Within time-dependent r2SCAN, Cr4AlSe8 (F-43m, #216) is found to have an energy of the dominant peak in the electron energy-loss spectrum from time-dependent DFT of 19.7 eV.

Within time-dependent r2SCAN, Ag2SiS3 (P21/c, #14) is found to have an energy of the dominant peak in the electron energy-loss spectrum from time-dependent DFT of 19.0 eV.

Within time-dependent r2SCAN, NbUC2 (R-3m, #166) is found to have an energy of the dominant peak in the electron energy-loss spectrum from time-dependent DFT of 26.4 eV.

Fe2KS3 (Cmcm, #63) was studied in time-dependent r2SCAN, where its energy of the dominant peak in the electron energy-loss spectrum from time-dependent DFT equals 19.5 eV.

CaGeO3 perovskite (Pnma, #62) was studied in time-dependent r2SCAN, where its energy of the dominant peak in the electron energy-loss spectrum from time-dependent DFT equals 35.3 eV.

Within time-dependent r2SCAN, MnIrCl6 (C2) is found to have an energy of the dominant peak in the electron energy-loss spectrum from time-dependent DFT of 23.1 eV.

Within time-dependent r2SCAN, Mg2Cu3SbO6 (R-3c, #167) is found to have an energy of the dominant peak in the electron energy-loss spectrum from time-dependent DFT of 22.5 eV.

Within time-dependent r2SCAN, RuAs3O7 (C2221, #20) is found to have an energy of the dominant peak in the electron energy-loss spectrum from time-dependent DFT of 24.0 eV.

Within time-dependent LDA, LiAlSi (F-43m) is found to have an energy of the dominant peak in the electron energy-loss spectrum from time-dependent DFT of 14.7 eV.

cubic Mg2Si was studied in time-dependent r2SCAN, where its energy of the dominant peak in the electron energy-loss spectrum from time-dependent DFT equals 13.2 eV.

Sr3PuO6 (R-3) was studied in time-dependent r2SCAN, where its energy of the dominant peak in the electron energy-loss spectrum from time-dependent DFT equals 32.9 eV.

Within time-dependent r2SCAN, ι-Ce7O12 is found to have an energy of the dominant peak in the electron energy-loss spectrum from time-dependent DFT of 32.5 eV.